Simulation summary

We ran r²SCAN on 4H-SiC (P63mc) with a substitutional Zn concentration of 1.3×10²¹/cm³ (2.78% of C lattice sites) (periodic array of neutral dopants, site beside 4 Si (hexagonal), at the undoped r2SCAN lattice, a competing form, moved to the site beside 4 Si (quasi-cubic), site symmetry 3m) (remark: not checked against measurements) and found that its energy referenced to the most stable defect geometry with local symmetry 3m is 0.04 eV, its avg. NN bond length at the Zn atom is 2.142 Å, its minimum nearest-neighbor bond length d_min of Zn is 2.115 Å, its longest Zn nearest-neighbor bond length is 2.151 Å, its displacement of the Zn atom from its ideal lattice site is 0.07 Å and its total magnetic moment per dopant is 0.20 Bohr magnetons.
We ran r²SCAN on diamond (Fd-3m) with Te on 1.56% of the C sites (2.8×10²¹ cm⁻³) (periodic array of neutral dopants, at the undoped r2SCAN lattice, lowest competing form, site symmetry 3m) (remark: not checked against measurements) and found that its energy referenced to the most stable defect geometry with local symmetry 3m is 0.19 eV, its avg. NN bond length at the Te atom is 1.931 Å, its minimum nearest-neighbor bond length d_min of Te is 1.902 Å, its longest Te nearest-neighbor bond length is 2.020 Å and its displacement of the Te atom from its ideal lattice site is 0.13 Å.
We ran r²SCAN on the P6₃mc phase of ZnO with 1.39% of its zinc atoms replaced by molybdenum (5.9×10²⁰ cm⁻³) (periodic array of neutral dopants, at the undoped r2SCAN lattice, a competing form, site symmetry 3m) (remark: not checked against measurements) and found that its energy referenced to the most stable defect geometry with local symmetry 3m is 0.98 eV, its avg. NN bond length at the Mo atom is 1.966 Å, its minimum nearest-neighbor bond length d_min of Mo is 1.939 Å, its longest Mo nearest-neighbor bond length is 2.048 Å and its displacement of the Mo atom from its ideal lattice site is 0.32 Å.
We ran r²SCAN on R3m-structured InGaZnO₄ with 7.7×10²⁰ B atoms per cubic centimeter in place of 6.25% of its In atoms (crystal with Ga and Zn in separate layers, periodic array of neutral dopants, at the undoped r2SCAN lattice, a competing form, site symmetry m) (remark: not checked against measurements) and found that its energy referenced to the most stable defect geometry with local symmetry 3m is 0.28 eV, its avg. NN bond length at the B atom is 2.291 Å, its minimum nearest-neighbor bond length d_min of B is 1.391 Å, its longest B nearest-neighbor bond length is 3.242 Å and its displacement of the B atom from its ideal lattice site is 1.11 Å.